Computed values

compound  symmetry  case  functional  remark  result
bare Ru(0001) versus amorphous Si2N2O with 1.7 NH2, 3.4 OH and 3.4 NH per nm²  -  initial uptake of bis(ethylcyclopentadienyl)ruthenium after the inhibitor aniline (100 Pa; a layer with a one-molecule gap in each cell wherever it stays), p_precursor = 10 Pa  transition-state theory on optB88-vdW//r²SCAN+rVV10 (no better than guessing on published processes)  r2SCAN+rVV10 missed its lab check on sticking probabilities; first steps on ideal surfaces, not a film's selectivity; one patch of a glass that a learned potential made; the slab has a lower form; this approach missed its lab check on selectivity; uptake on Ru(0001) may be too high; uptake on Si2N2O may be too high  log10[uptake rate on Ru(0001) / uptake rate on Si2N2O] at 150 °C 20.8; log10[uptake rate on Ru(0001) / uptake rate on Si2N2O] at 250 °C 16.7; log10[uptake rate on Ru(0001) / uptake rate on Si2N2O] at 350 °C 14.0
Ge  Fd-3m, No. 227  -  RPBE  -  lattice parameter a 5.818 Å